DFT results

SnO [No. 36], external pressure of 0.5 GPa by SCAN => average electron effective mass 0.27 m0
Mo$_3$S$_4$Se$_2$, nanosheet by GGA-PBEsol => average electron effective mass 0.50 m0
ZnCdTe$_2$ [No. 160], uniaxial strain ∥ [11$\bar{2}$0]: +2% by GLLB-SC => average electron effective mass 0.08 m0
AlBN$_2$ [No. 156] by LDA => average electron effective mass 0.48 m0